First-principles data

* antipolar Pbca phase of HfO2 with Mg substituted on 6.25% of the cation sites and 3.12% of the O sites vacant for charge compensation, clamped to the polar phase's (001) plane at -2% biaxial strain, in its own lowest orientation, one quasi-random Hf30Mg2O62 cell: DFT (LDA) (remark: not checked against measurements) energy difference from the polar Pca2_1 film, E − E_film(Pca2_1) -43.0 meV per formula unit
* loss of the cyclo-CCHCHCHCH ligand from Ir(cyclo-CCHCHCHCH)(CO)2* to the Ir(100) surface, leaving Ir(CO)2*: harmonic transition-state theory on optB88-vdW//rev-vdW-DF2 (remark: the same calculation in rev-vdW-DF2 missed its lab check on barriers; an adsorbate's ring lies on the surface, and has nearly left its metal) log10(kf/s⁻¹) at 200 °C 5.5, log10(kf/s⁻¹) at 300 °C 6.8, log10(kf/s⁻¹) at 400 °C 7.7
* w-AlN, Ga–N complex (Ga(Al)–N(i)), charge +1, spin 1, about Cs symmetry, nucleus: Ga with 4 N at 1.89 to 1.96 Å, part of the defect, 1.96 Å from the atom with the most spin: DD-PBE0 on HSE06 geometries (remark: the isotropic part lacks core polarization) gallium-69 contact hyperfine constant 44.3 MHz, b(⁶⁹Ga) (axial hf term, A∥ = a + 2b) 11.1 MHz
* amorphous oxide with a metal composition of In:Ga:Zn = 5:1:6, Zn atom (neighbours O at 1.83, 1.90 and 1.91 Å; nearest metal Ga at 2.82 Å; 2.56 Å from the defect) at an O vacancy (charge +2; the missing O was bonded to 4 Zn; nearest metals Zn at 2.5 Å, Zn at 2.6 Å, Zn at 2.6 Å, Zn at 2.9 Å and Zn at 3.0 Å): LAK ΔSCF on r2SCAN geometries (remark: not checked against measurements; a learned potential made the glass; without the cell's charged background, about 0.2 eV higher per unit of positive charge) XPS chemical shift ΔEb of the Zn 2p level relative to its mean in the defect-free film 0.59 eV
* amorphous oxide of In and Ga in the atomic ratio 1:1, Ga atom (bonded to 4 O at 1.82 to 1.91 Å) (the 2nd highest in coupling of 3 such), defect-free, quenched sample 6: r2SCAN with semicore states (remark: such values missed their lab check; a learned potential made the glass) ⁷¹Ga quadrupole coupling constant (C_Q) 13.5 MHz
* diamond cubic Si in Fd-3m, Au–Si complex (Au(Si)–Si(i)), net spin 0 μB at charge +1 and 1 μB at charge 0: HISS (remark: it has rearranged away from the named sites; one charge is never the lowest (negative U)) mass-weighted displacement ΔQ between charge states +1 and 0 16.40 amu^½ Å, maximum ionic displacement between the +1 and 0 charge states 1.14 Å
* pristine Ge(100) in the p(2×2) buckled-dimer reconstruction after an uptake of 3.1 O atoms nm⁻², recoil ejection of Ge from the surface, kick along the outward normal to the Ge atom, which has 1 Ge-Ge and 3 Ge-O bonds to the surface and is outermost, 1.28 nm² cell at 0 K: PBEsol on r2SCAN geometries (remark: the same calculation in r2SCAN missed its lab check on differences between elements' cohesive energies) unrelaxed removal energy of neutral Ge (all atoms fixed) 7.34 eV
* cluster of 2 tungsten atoms on the molybdenum (110) surface with half a monolayer of oxygen ordered (2×1) in threefold hollow sites, lowest form found, including any reaction with the surface: r2SCAN+rVV10 (remark: it reacts with the surface, and a lower structure may well be missing) minimum W-W interatomic distance in the cluster 2.83 Å, nearest-neighbour distance to surface O 1.79 Å, Bader charge transfer from the cluster to the support (positive when the cluster loses electrons) 1.86 e, sum of the Hirshfeld spin moments of the cluster atoms 0.0 μ_B, binding energy of the cluster to the surface, relative to the free cluster in the same frozen geometry (positive if bound) 11.81 eV
* reaction WO2Cl2(g) + 2/3 NH3(g) → W(s) + 1/3 N2(g) + O2(g) + 2 HCl(g): ωB97M(2) with measured sublimation enthalpies (remark: the same calculation in ωB97M-V missed its lab check) ΔH_rxn(298 K) 6.04 eV
* amorphous In-Zn oxide (In:Zn = 1:1), Zn atom (bonded to 4 O; 3.33 Å from the defect) at an O vacancy (charge 0; the missing O was bonded to 1 In and 3 Zn; nearest metals In at 1.5 Å, Zn at 1.9 Å, Zn at 2.2 Å, Zn at 2.9 Å and Zn at 3.3 Å): DFT-r2SCAN (remark: such values missed their lab check; a learned potential made the glass) ⁶⁷Zn quadrupole coupling C_Q (eQV_zz/h) 17.5 MHz, asymmetry ηQ of the quadrupole coupling tensor 0.70
* bare θ-TaN(0001), ending in Ta, C atom (in CH2O; bonded to H and O, and to 3 Ta of the surface) of reacted HCOOH (split into CH2O (on Ta) and O (on Ta)), coverage 1.12 per nm²: r2SCAN ΔSCF on r2SCAN+rVV10 geometries (remark: not checked against measurements; the surface is metastable, as it has a lower form; other products may be lower) work-function-corrected C 1s binding-energy shift (φ of the adsorbate-free surface added) relative to C coordinated by H and 2 O in the free HCOOH molecule -6.19 eV, initial-state part of the C 1s shift (relative to C bonded to H and 2 O in gaseous HCOOH, after adding the adsorbate-free surface's work function) -1.24 eV, final-state (screening) part of the C 1s shift (relative to C bonded to H and 2 O in gaseous HCOOH, after adding the adsorbate-free surface's work function) -4.95 eV
* α-cristobalite SiO2(101) with 4.9 single silanols per nm², Si atom (in C4H12NO3Si; bonded to H, O and N, and to O of the surface) of the adsorbed product of the step O-SiH2(NHtBu)* + O3 → O-SiH(NHtBu)(OOOH)* (earlier: SiH2(NHtBu)2 binds at O-H and loses NHtBu as tBuNH2), coverage 0.61 per nm²: r2SCAN+rVV10 (remark: the product may have lower forms) silicon–hydrogen bond length 1.47 Å, silicon–oxygen bond length 1.67 Å, silicon–nitrogen bond length 1.74 Å, Si(adsorbate)-O(surface) bond distance 1.61 Å, vertical position with respect to the top non-H surface atom prior to adsorption 1.5 Å
* reaction Ta((CH3)3CN)* → Ta* + (CH3)3CN* on Al-terminated Al3Ta(110) precovered with 17.2 Al per nm², 1.4 nm² cell: harmonic transition-state theory on rev-vdW-DF2 (remark: this method missed its lab check on clean surfaces' barriers; the surface itself rearranges; the layer rearranges into a higher form than its reference, and a lower one may exist; an adsorbed state may be short-lived; the barrier may be far too high, as the path may not begin at the reactant's lowest pose; a lower path, on which other bonds change too, may exist; only an estimate, as no saddle converged) log10(kf/s⁻¹) at 200 °C -13.3, log10(kf/s⁻¹) at 300 °C -8.5, log10(kf/s⁻¹) at 400 °C -5.2
* antipolar Pbca phase of Hf0.5Zr0.5O2 with Sr substituted on 3.12% of the cation sites and 1.56% of the O sites vacant for charge compensation, clamped to the polar phase's (111) plane at +1% biaxial strain, in its own lowest orientation, one quasi-random Zr16Hf15SrO63 cell: r2SCAN+rVV10 (remark: not checked against measurements) computed band gap Eg (counting any defect levels) 4.4 eV
* the aqueous cleavage of the Si-N bond of Si(NH2)2(OH)-NHSiH3 (a cluster model of silicon nitride) by HF, 1 further explicit water, etchant at 1 mol/L, associative path: ωB97M-V/C-PCM//B3LYP-D4 (remark: this method missed its lab check) product-complex free energy at 25 °C, referenced to the free reactants -74.1 kJ/mol
* amorphous oxide of Ga and Zn in the atomic ratio 1:5, metal atom (of those within 4 Å) whose 1s level changes most at interstitial H (charge +1): LAK on r2SCAN geometries (remark: such values missed their lab check; a learned potential made the glass; some sites include a lasting rearrangement of the glass) highest gallium-71 quadrupolar coupling magnitude C_Q across 6 sites where the atom is gallium 23.7 MHz, std. dev. (1σ) of abs(C_Q) for ⁷¹Ga over 6 sites where the atom is Ga 3.2 MHz